Calculated properties

Be3Au on amorphous HfO2 by r2SCAN (remark: a learned potential made the glass; this method failed a lab check: effective work function on HfO₂) → effective work function 3.578 eV
film of crystalline NbWC2 on a-Al2O3, with 7 O/nm² at the interface by r2SCAN (remark: a learned potential made the glass; this method failed its lab check) → effective work function 5.034 eV
film of MnSb on a-Al2O3 by r2SCAN (remark: a learned potential made the glass; this method failed a lab check: effective work function on HfO₂) → effective work function 4.810 eV
film of crystalline Nb3Re on a-HfO2, with 4.5 O/nm² at the interface by r2SCAN (remark: a learned potential made the glass; this method failed its lab check) → effective work function 4.004 eV
film of crystalline NbSc on a-Al2O3, with 4.5 O/nm² at the interface by r2SCAN (remark: a learned potential made the glass; this method failed its lab check) → effective work function 3.481 eV
film of NiTl on a-HfSiO4 by r2SCAN (remark: a learned potential made the glass; this method failed a lab check: effective work function on HfO₂) → effective work function 4.054 eV
film of Hf3Ga on a-HfO2 by r2SCAN (remark: a learned potential made the glass; this method failed a lab check: effective work function on HfO₂) → effective work function 3.614 eV
film of crystalline Zn3Ag on a-Al2O3, with 2 O/nm² at the interface by r2SCAN (remark: a learned potential made the glass; this method failed its lab check) → effective work function 4.472 eV